Within HSE06, Ni_Si in 3C-silicon carbide (F-43m, cubic) is found to have a r_min(Ni–C), charge state q = +2 of 1.89 Å, a nickel displacement from the lattice site in the +2 charge state of 0.02 Å, a r_min(Ni–C), charge state q = +1 of 1.91 Å, a nickel displacement from the lattice site in the +1 charge state of 0.03 Å, a r_min(Ni–C), charge state q = 0 of 1.95 Å and a nickel displacement from the lattice site in the 0 charge state of 0.02 Å.